{"compound": "Zr3Mg", "space_group": "No. 223", "method": "r2SCAN", "magnetization M [μ_B/atom]": 0.00}